Calculated properties

PdNiIn (space group P4/nmm); HSE; calculated band gap: 0.00 eV
MoAs (space group P-6m2, no. 187); rev-vdW-DF2; average volume per atom: 16.2 Å3/atom
Ga3AlNSb2As (space group Pm, no. 6); r²SCAN; As–neighbour distance averaged over the 4 closest atoms: 2.423 Å; Sb–neighbour distance averaged over the 4 closest atoms: 2.641 Å
Sb2AsS2 (space group C2/m, no. 12), 3 GPa; rVV10; min. optical phonon freq. at Γ (imag. as negative): 36.81 cm^-1
Na3ClF2 (space group P-3m1, no. 164); GGA-PBEsol; calculated direct gap Eg,dir: 3.797 eV
TaRuRhNi (space group Pmmm, no. 47); MACE-MPA-0 (machine-learned potential); formation energy from the elements: -0.39 eV per atom
ScTaP2 (space group R-3m, no. 166), in the unit cell of ScZrP2; r²SCAN; resistivity–mean free path product in the basal plane: 14.72 10⁻¹⁶ Ω m²; ρλ along the c-axis: 24.08 10⁻¹⁶ Ω m²
Mg2TeSe (space group P4/mmm, no. 123), superlattice with a 1 + 1 repeat; GGA-PBEsol; polycrystalline shear modulus in the Voigt-Reuss-Hill approximation: 37.26 GPa; Young's modulus (Voigt–Reuss–Hill average): 91.64 GPa; isotropic Poisson ratio (VRH): 0.230; longitudinal sound speed in the polycrystalline material: 4.814 km s⁻¹; transverse wave speed cT in a polycrystalline solid: 2.852 km s⁻¹; θD from the mean sound velocity: 330.1 K
AgZnScSe3 (space group Cm, no. 8); HSE (remark: without LO-TO splitting); maximum zone-center phonon frequency (no LO-TO splitting): 296 cm^-1
α-AlF3; r²SCAN; static dielectric constant κ: 4.8; vs experimental value: static permittivity = 6
K2PbSTe (space group P21/m, no. 11), sheared by +2.4% between the [100] and [010] axes; GGA-PBEsol; calculated direct gap Eg,dir: 1.408 eV
LaNiGa5 (space group P4/mmm, no. 123); GGA-PBEsol; min. optical phonon freq. at Γ (imag. as negative): 50.28 cm^-1